First-principles data

Formula  Symmetry  Functional  Remark  Result
EuSn3I8  R-3m  r2SCAN+rVV10  -  hole mass (in the ab plane) 9.8 m_e
Sc2SnS4  Cmcm  r2SCAN  -  nearest neighbours (Sc–S) 2.54 Å; nearest neighbours (Sn–S) 2.67 Å
Cs2CrPu3O12  R-3m  r2SCAN  -  net magnetic moment 0.44 μB per atom
Fr2MoF5  P4/mmm  HSE06  -  theoretical least direct gap 3.66 eV
Sr2CaSnSe4  P2/m  r2SCAN+rVV10  -  theoretical least direct gap slope with log volume 0.53 eV; hydrostatic bulk modulus 50.3 GPa
NaAgRuF6  P-31c  r2SCAN  -  theoretical least direct gap 0.46 eV
Ac2PH2Br  P-3m1  r2SCAN  -  volume 22.5 Å³ per atom
C11H13NO3S  P-1  r2SCAN+rVV10  -  mean Bader basin volume (C) 9.1 Å³; mean Bader basin volume (H) 6.2 Å³; mean Bader basin volume (O) 14.7 Å³; mean Bader basin volume (N) 13.6 Å³; mean Bader basin volume (S) 31.7 Å³
Y5Rh2Sb  I4/mcm  r2SCAN  -  states at the Fermi level 0.87 per eV per atom
Sr3Ag4Au4  Immm  r2SCAN  -  nearest neighbours (Ag–Au) 2.70 Å; nearest neighbours (Sr–Au) 3.28 Å
CsCaMnCl5  C2/c  r2SCAN+U+rVV10  -  mean spins with what they induce (Mn) 5 μB
Sr2AgZrSe5  Cmc21  r2SCAN+rVV10  -  mean Bader basin volume (Ag) 20.7 Å³; mean Bader basin volume (Sr) 19.0 Å³; mean Bader basin volume (Zr) 13.8 Å³; mean Bader basin volume (Se) 31.5 Å³
SrCa2LaSe4  P2/m  r2SCAN+rVV10  -  field gradient Vzz (Sr) -0.63 ×10²¹ V/m²; field gradient's asymmetry (Sr) 0.07; quadrupole coupling size (Sr) 4.67 MHz; highest NQR line (Sr) 0.778 MHz; field gradient Vzz (La) -1.32 ×10²¹ V/m²; field gradient's asymmetry (La) 0.29
AgAu5Ge  P4/mmm  r2SCAN  -  bulk modulus 123 GPa
KNa2PuI6  R3  r2SCAN+rVV10 shifted to the HSE06 gap  -  onset of direct absorption at 1 per μm 3.76 eV; theoretical onset above band gap 0.88 eV; onset of direct absorption at 10 per μm 5.26 eV; direct absorption at 589 nm 0.00 per μm; efficiency of an ideal solar cell 0.5 μm thick by direct absorption 1.0 %
TaZn2Ga  P4/mmm  r2SCAN  metallic, and in good metals electrons carry most of the heat  bulk over shear modulus 1.64; longitudinal sound speed 5.02 km/s; transverse sound speed 2.91 km/s; mean sound speed 3.23 km/s; Debye temperature 391 K; minimum lattice thermal conductivity 1.0 W/(m K)